First-principles data

## bare Cu2O(111), ordered monolayer of the phosphonic acid C10H6F17O3P (R-PO(OH)2 → RPO3H* + H*, R = 1H,1H,2H,2H-perfluorodecyl, H* on a surface anion), 3.23 molecules per nm², 1 per cell
BEEF-vdW on rev-vdW-DF2 geometries results
remark: not checked against measurements; a non-stoichiometric surface may be more stable; includes a rearrangement of the surface
reaction energy per molecule relative to the uncoated surface and gas-phase molecules (negative = favorable): -2.94 eV

## adsorbate-free anatase TiO2(101), ordered monolayer of the carboxylic acid C13H26O2 (R-COOH → RCOO* + H*, R = dodecyl, H* on a surface anion), Γ = 2.58 molecules nm⁻², 1/cell
BEEF-vdW on rev-vdW-DF2 geometries results
remark: not checked against measurements
reaction energy per molecule relative to the uncoated surface and gas-phase molecules (negative = favorable): -1.69 eV

## bare Cu(100), ordered monolayer of the phosphonic acid C18H39O3P (R-PO(OH)2 → RPO3H* + ½ H2, R = octadecyl), 4.51 molecules per nm², 2 per cell
optB88-vdW on rev-vdW-DF2 geometries results
remark: not checked against measurements
reaction energy per molecule relative to the uncoated surface and gas-phase molecules (negative = favorable): -3.99 eV

## clean Co(0001), ordered monolayer of the amine C18H39N (R-NH2 → RNH2*, R = octadecyl), Γ = 4.76 molecules nm⁻², 1/cell
r²SCAN+rVV10 on rev-vdW-DF2 geometries results
remark: not checked against measurements
reaction energy per molecule relative to the uncoated surface and gas-phase molecules (negative = favorable): -2.26 eV
bare-substrate work function: 5.12 eV